Computed values

## TiN(111), with a full layer of NH in the places of the next N, reaction N-H* + Sn(NMe2)4 → N-Sn(NMe2)3* + HNMe2 (first ligand exchange), in-plane supercell area 0.93 nm²
r2SCAN+rVV10 results
remark: a structure isn't fully relaxed; the saddle covers only part of the step
difference in zero-point energy between the transition state and the adsorbed state: -0.10 eV
ΔE_ZPE of the TS with respect to the separated reactants: -0.09 eV

## α-cristobalite SiO2(101) with 4.9 Q³ silanols/nm², Co atom (in C2CoNO3; bonded to N and 2 C, and to O of the surface) of the adsorbed product of the step Co(CO)3(NO) → Co(CO)2(NO)* + CO, coverage = 0.61/nm2
r2SCAN ΔSCF on r2SCAN+rVV10 geometries results
remark: its lab check passed, but had no case like this; its calibration, in a metal, may not carry over; the product may have lower forms; less sure for a transition metal in a compound
Co 2p3/2 BE (vs. E_vac of the adsorbate-free surface, one-point calibration to experiment): 786.38 eV

## dissociation of adsorbed CH2CHCCH into adsorbed CHCHCCH and H on Rh(100)
RPBE//rev-vdW-DF2 results
remark: not checked against measurements
energy of reaction with all species adsorbed separately: -0.03 eV

## amorphous In-Zn-O with In:Zn = 1:1, Zn atom (bonded to 4 O; 3.42 Å from the defect) at an O vacancy holding two H (charge 0; as two H on metals; the missing O was bonded to 3 In; nearest metals In at 1.9 Å, In at 2.3 Å, In at 2.4 Å, Zn at 3.2 Å and Zn at 3.3 Å)
HSE06 on r2SCAN geometries results
remark: such values missed their lab check; a learned potential made the glass; includes a lasting rearrangement of the glass
C_Q (e²qQ/h) of ⁶⁷Zn: 13.8 MHz

## In_As near the HfO2/In-terminated InAs(001) interface, 1.1 Å into the InAs from interface 2, the lower cation-terminated (001) face of InAs against HfO2, at a site bonded to 4 In, Fermi level at the VBM of InAs, against tetragonal In and grey As
HISS results
remark: one site in one model; includes a wider rearrangement of the stack; not converged with the cell's size; a hybrid's energy for a metal is a doubtful reference; not checked against measurements
defect formation energy in charge state +4: 0.17 eV
defect formation energy in charge state +3: 1.17 eV
defect formation energy in charge state +2: 1.23 eV

## hydroxyl-terminated α-Al2O3(0001) (15.3 μ-OH/nm²), band of the antisymmetric deformation of CH3 bonded to Si (4 modes per cell) at the reacting site after the step O-H* + O-SiMe2(NMe2)* → (O)2SiMe2* + HNMe2 (earlier: SiMe2(NMe2)2 binds at O-H and loses NMe2 as HNMe2), 1.4 nm² per periodic cell
DFT (PBEsol) results
remark: not checked against measurements; the product may have lower forms; rough, from few k-points
infrared band strength per cell, summed over the two in-plane axes: 4.9 km/mol

## initially clean Al(100) after adsorption of 6.3 S atoms per nm², 1.27 nm² slab cell
RPBE//r2SCAN+rVV10 results
remark: a rebuilt layer, which a real surface needn't reach; r2SCAN+rVV10 missed its lab check on level shifts
work function Φ: 4.67 eV
change in work function from the unmodified surface: 0.43 eV

## monoclinic HfO2 [P21/c], Al on Hf's site next to Zr on Hf's site, charge 0, spin 1/2, about C1 symmetry, nucleus: Hf with 7 O at 2.02 to 2.29 Å, 2.29 Å from the atom with the most spin
r2SCAN on HSE06 geometries results
remark: a lower, rearranged state exists
Voronoi spin population of the atom: -0.011 electrons

## reaction of Hf(CH3O)4 with HCOOH to form Hf(CH3O)3(HCOO) and CH3OH in the gas phase
ωB97X-D3(BJ) results
bond length r(Hf–O) (reactant 1, reacting bond): 1.93 Å
Mayer bond order of the reacting Hf-O bond in the first reactant: 0.98
Hirshfeld charge of Hf in the first reactant: 0.88 e
d(H–O) of the reacting bond in the second reactant: 0.97 Å
BO_Mayer(H–O) of the reacting bond in reactant 2: 0.95

## amorphous In-Ga-O with In:Ga = 1:5, O atom (neighbours Ga at 1.84 Å (which has 5 O), Ga at 1.98 Å (5 O), In at 2.07 Å (6 O)), quenched structure 1, no defects, broadening of 1 eV, energy axis shifted so the ZnO peak matches experiment
LAK with a full core hole on r2SCAN geometries results
remark: such values missed their lab check; a learned potential made the glass
O K-edge absorption onset at a cross section of 0.25 Mb: 532.06 eV
centroid energy of the O K-edge absorption spectrum between 528 and 548 eV: 538.82 eV
O K-edge XAS peak position (1st of 3 peaks): 533.8 eV
energy of the 2nd of 3 peaks in the O K-edge XANES: 535.8 eV
energy of the 3rd of 3 absorption maxima at the oxygen K edge: 540.4 eV

## third transition state in the aqueous oxidation of the Si-H bond of Si(CH3)3-H (a cluster model of hydrogen-rich SiC or SiCO) by HO2⁻, 3 further explicit waters, etchant at 1 mol/L, multistep oxidation; at this point: H-O forms and O-O breaks
B3LYP-D4/C-PCM results
Si–H_LG distance (LG: leaving group): 5.137 Å
unsigned wavenumber of the imaginary mode: 792 cm-1

## T-phase (P4mm) BaTiO3 (001) layer between two grounded Fe (001) contacts, 16 cation planes thick, ending in TiO2 below and BaO above, bcc Fe strained to fit the film, abrupt single-domain model, polarized away from the top interface, reached by spontaneous reversal from the opposite polarity, planes counted from the interface that the polarization points away from
r2SCAN+rVV10 results
remark: not checked against measurements
electronic density of states D(E_F) in cation layer 1: 0.018 per eV per cation
electronic density of states D(E_F) in cation layer 2: 0.18 per eV per cation
electronic density of states D(E_F) in cation layer 3: 0.0016 per eV per cation
electronic density of states D(E_F) in cation layer 4: 0.073 per eV per cation
electronic density of states D(E_F) in cation layer 5: 0.00094 per eV per cation
electronic density of states D(E_F) in cation layer 6: 0.073 per eV per cation

## Ti5Si3 [P63/mcm], Mn5Si3-type structure, in tension along [0001], other stresses relaxed
RPBE results
remark: the same calculation in r2SCAN missed its lab check; in r2SCAN an instability sets in before the peak
ideal tensile strength σ_ideal at the first Cauchy stress maximum: 22.8 GPa

## B substituting for Si at the coincidence interface of C54 TiSi2(001) with bcc Ta(110), most stable site, one solute atom per 1.18 nm², matched at 6:15 surface cells, rotated by 10.7°, Ta strained by 1.6% and 0.2%, with a the shortest axis and c the longest
r2SCAN meta-GGA results
remark: an idealized interface, with no sites tried inside the Ta
solute-to-nearest-Si distance for the B solute: 2.07 Å
solute-to-nearest-Ti distance for the B solute: 2.39 Å
solute-to-nearest-Ta distance for the B solute: 2.42 Å
Bader charge on the B solute atom: -1.61 e
Voronoi atomic volume of segregated B: 10.6 Å3

## reaction Ta(N(CH3)2)5(NH2)* → Ta(HN(CH3)2)(N(CH3)2)4(NH)* on N-terminated ε-TaN(10-11)
harmonic transition-state theory on rev-vdW-DF2 results
remark: this method missed its lab check on barriers; only an estimate, as no saddle converged; further bonds break past the saddle
log10 k_fwd (s⁻¹) at 200 °C: -1.8
log10 k_fwd (s⁻¹) at 300 °C: 0.6
log10 k_fwd (s⁻¹) at 400 °C: 2.3
lg(k_rev/s⁻¹) at 300 °C: -0.8

## wurtzite AlN [P63mc], Os on Al's site, charge +2, spin 1/2, about Cs symmetry, nucleus: N with 1 Os at 1.94 Å and 3 Al at 1.94 to 1.95 Å, 1.94 Å from the atom with the most spin
r2SCAN on HSE06 geometries results
remark: the sign means little, as η is near 1
¹⁴N nuclear quadrupole coupling constant: -2.32 MHz

## diamond-cubic Ge [Fd-3m], Al on Ge's site next to As on Ge's site, at the measured lattice, charge 0, C3v symmetry, local vibrational mode: the 2nd highest of 2, mainly a stretch of As-Al
HSE06 hybrid DFT results
vibrational wavenumber in the harmonic approximation using a cell with 64 sites and a single k point: 349 cm-1

## elementary step HCOOH* → HCOO* + H* on EtCp-covered Ir(111) (1.9 EtCp nm⁻²), slab cell with a surface area of 1.61 nm²
harmonic transition-state theory on r2SCAN+rVV10//rev-vdW-DF2 results
remark: the same calculation in rev-vdW-DF2 missed its lab check on clean surfaces' barriers
log10 k_fwd (s⁻¹) at 200 °C: 12.2
log10 k_fwd (s⁻¹) at 300 °C: 12.0
log10 k_fwd (s⁻¹) at 400 °C: 11.9
common logarithm of the rate constant of the back reaction in s⁻¹ per site, at 300 °C and unit coverages: 6.8

## amorphous Ga-Zn-O with Ga:Zn = 2:1, O atom (bonded to 2 Ga and 1 Zn; 3.34 Å from the defect) at an O vacancy (charge 0; the missing O was bonded to 2 Ga and 1 Zn; nearest metals Zn at 1.5 Å, Ga at 1.6 Å, Ga at 1.8 Å, Ga at 3.1 Å and Ga at 3.3 Å)
HSE06 on r2SCAN geometries results
remark: such values missed their lab check; a learned potential made the glass
¹⁷O quadrupole coupling constant (C_Q): 4.83 MHz

## gallium substituting for hafnium near the interface of amorphous HfO2 on amorphous InGaZn4O7, 5-coordinated site (all O) in amorphous HfO2, 0.7 Å away from interface 1
r2SCAN meta-GGA results
remark: one site in one model; a metastable level in HSE06; the glass itself may hold the carrier; involves a charge at which the stack's own anions bond to each other; the same calculation in HSE06 missed its lab check
Fermi level above the amorphous InGaZn4O7 VBM at which charge states +1 and 0 have equal formation energy: 0.35 eV

## Zn4SeS3 [#215], iron interstitial defect, chemically ordered alloy
r2SCAN with HSE06 band edges results
remark: a lower state may be missing; less sure for a partly filled d or f shell; a charge may not be stable; an unsure finite-size correction; the host's gap may be too narrow
ε(3+/2+) − E_v: 0.11 eV
E_c − ε(3+/2+): 2.92 eV

## Ga2O3 with an amorphous structure, Ga atom (bonded to 5 O at 1.85 to 2.10 Å) (the higher in coupling of 2 such), sample 7, generated by quenching, no defect introduced
HSE06 on r2SCAN geometries results
remark: such values missed their lab check; a learned potential made the glass
⁷¹Ga quadrupole coupling C_Q (eQV_zz/h): -6.5 MHz

## amorphous GeO2, reaction Ge-O + HCl → Ge-Cl + H-O of one molecule with one Ge-O bond, at one 1.75 Å bond picked for a low transition state, with the attacked Ge bonded to 4 O, and the leaving O to 2 Ge at an angle of 128° to the bond
PBE0-D3(BJ) on r2SCAN+rVV10 geometries results
remark: barely checked against measurements; a learned potential made the glass; other bonds change too; probably about 0.2 eV too low, to judge by coupled cluster on molecules; the highest of 2 saddles; a higher saddle may lie on the way
transition-state energy relative to the gas-phase molecule and pristine glass: 0.21 eV
transition-state energy above the molecule's lowest state beside the bond: 0.66 eV

## O vacancy with added 2 F near the interface of SiO2 on Si(001) (model 2), distance from interface 1 into the amorphous SiO2: 5.2 Å
r2SCAN meta-GGA results
remark: one site in one model; not checked against measurements
binding energy (positive if bound) relative to 2 separate atoms of interstitial F 5.4 Å into the amorphous SiO2 (Fermi level at the VBM of Si): 5.53 eV
binding energy (positive if bound) relative to 2 separate atoms of interstitial F 5.4 Å into the amorphous SiO2 (Fermi level at mid-gap of Si): 4.77 eV
binding energy (positive if bound) relative to 2 separate atoms of interstitial F 5.4 Å into the amorphous SiO2 (Fermi level at the CBM of Si): 4.01 eV

## Ru(0001), with a quarter layer of O in hcp hollows (2×2), band of the umbrella of CH3 bonded to O (one mode per cell) at the reacting site after the step MeOH → OMe* + H* (MeOH dissociates at a bond to H), 1.0 nm² cell
DFT (PBEsol) results
remark: not checked against measurements; the product may have lower forms
surface-normal component of the infrared intensity per cell: 1.3 km/mol

## clean hexagonal La2O3(0001) after uptake of 3.3 HF/nm², 1.20 nm² slab cell
r2SCAN+rVV10 results
remark: a rebuilt layer, which a real surface needn't reach
mean net atomic charge (Bader) of added H with 1 O neighbours: 0.54 e
average H–O bond length of added H bonded to 1 O: 0.962 Å

## MgBr2 layer stacked antiparallel on GaSe and sliding from the AbbA BaC to the AbbA CbA configuration, stacking sequence read from the bottom up, capital letters denote anions, lattice-matched by strain
rev-vdW-DF2 results
remark: not checked against measurements
in-plane lattice constant: 3.800 Å
shift in the vacuum electrostatic potential step, Δ(V_above − V_below): 29.2 mV
2D ferroelectric polarization (half the magnitude of the out-of-plane dipole change per area on switching): 0.129 pC/m

## stibnite antimony sulfide, sodium interstitial defect, atoms exchanged with reservoirs of the pure elements
rev-vdW-DF2 with HSE06 band edges results
remark: a lower state may be missing; not checked against measurements
defect formation energy at mid-gap: -0.96 eV
ground-state defect charge for E_F − E_V = E_g/2: 1 e

## HfZrO4 [Pc], Ga on Hf's site next to N on O's site, polar orthorhombic phase, Hf and Zr in alternate (001) planes, charge -1, spin 1/2, on the O site with 2 Hf and 1 Zr at a mean 2.11 Å, about C1 symmetry, nucleus: Ga with 1 N at 1.95 Å and 5 O at 2.00 to 2.15 Å, part of the defect, 1.95 Å from the atom with the most spin
r2SCAN on HSE06 geometries results
remark: this charge is never the stable one
e²qQ/h for ⁶⁹Ga: -26.7 MHz
Voronoi spin population of the atom: -0.008 electrons

## (101) ZnF2, reaction Zn* + 2 F* + Hhfac(g) → Zn vacancy + ZnF(hfac)(g) + HF(g) at a top Zn atom (originally bonded to 5 F), 1.32 nm² slab cell
rev-vdW-DF2//r2SCAN+rVV10 results
remark: r2SCAN+rVV10 missed its lab check on which materials etch
ΔE_rxn per atom removed (overall reaction): 2.64 eV

## reaction Ni(CH2CHCH2)(Cp)* → Ni(CH2CCH2)(Cp)* + H* on Ni-terminated δ-Ni2Si(100) (axes b < a < c) precovered with 13.4 Si per nm², slab cell with a surface area of 1.05 nm²
harmonic transition-state theory on rev-vdW-DF2 results
remark: this method missed its lab check on clean surfaces' barriers; the surface itself rearranges; may be too fast, as any rise to the separated fragments isn't counted
log10 k_fwd (s⁻¹) at 200 °C: -10.6
log10 k_fwd (s⁻¹) at 300 °C: -6.3
log10 k_fwd (s⁻¹) at 400 °C: -3.3
log10 of the reactive sticking coefficient at 300 °C: -5.4

## bare Cu(111) surface, surface Cu atom (bonded to 9 Cu, and to 2 C of the adsorbate; 0.1 Å above the adsorbate-free surface's top heavy atom; one of 2 alike) beside reacted LaCp3 (split into C10H10La (on Cu) and C5H5 (on Cu)), coverage = 1.14/nm2
PBEsol ΔSCF on r2SCAN+rVV10 geometries results
remark: its lab check passed, but had no case like this; other products may be lower
Cu 2p3/2 core-level binding energy (CLBE, Fermi-level reference, aligned to one measured peak): 932.72 eV
Cu 2p3/2 BE shift from the substrate signal: -0.09 eV